compound	space group	case	functional	remark	formation energy [eV]
Mg$_{4}$HfTiO$_{8}$	C2/m, #12	Ti$_{\mathrm{Mg}}^{0}$ (4-fold site), 28-atom cell, from the pure elements	r²SCAN	doubtful	0.75
CaHfIrZn	F$\bar{4}$3m, #216	Ca$_{\mathrm{Zn}}^{0}$, 32-atom cell, from the pure elements	PET-MAD-S 1.6 (machine-learned potential)	-	1.60
SnGeSeTe	R3m, #160	V$_{\mathrm{Te}}^{0}$, 28-atom cell, from the pure elements	PBEsol	doubtful	1.92
Si$_{3}$C	P$\bar{4}$m2, #115	O$_{\mathrm{i}}^{0}$, 32-atom cell, Si-rich	BLYP	doubtful: it includes the strain energy of another functional's geometry	-1.69
Ge3Si3N8	P-6	neutral N vacancy (next to 2 Ge and 1 Si), 28-atom cell, from the pure elements	PBEsol	doubtful	3.23
Ru$_{11}$Rh	Amm2, #38	H$_{\mathrm{i}}^{0}$, 36-atom cell, Ru-rich	PBEsol	-	0.12
Li$_{2}$Mg$_{3}$As$_{2}$Se	P4/mmm, #123	V$_{\mathrm{Mg}}^{0}$ (6-fold site), 32-atom cell, from the pure elements	PBEsol	-	2.62
InGaAl2N4	Cm, no. 8	neutral vacant gallium site (site 2 of 2), 32-atom cell, from the pure elements	r²SCAN	-	7.29